{"compound": "anatase TiO₂/GeO₂ (001) superlattice", "system": "alternating layers 1 and 1 cation planes thick, no external stress, I-4m2 structure, ideal anatase setting with a ≤ b", "method": "DFT (LDA)", "remark": "the same calculation in r2SCAN+rVV10 missed its lab check", "soft-mode share of the ionic permittivity along a": 0.50, "soft-mode share of the ionic permittivity along b": 0.50}
{"compound": "perovskite phase of BaTiO₃", "system": "(111) film, -2% epitaxial strain, R3m structure, pseudocubic cell with a ≤ b ≤ c", "method": "DFT-PBEsol", "remark": "the same calculation in r2SCAN+rVV10 missed its lab check; the cell is polar, so this may be a frozen ferroelectric's response; r2SCAN+rVV10 missed a lab check of how strain shifts anatase's soft mode", "soft-mode share of the ionic permittivity along a": 0.64, "soft-mode share of the ionic permittivity along b": 0.64}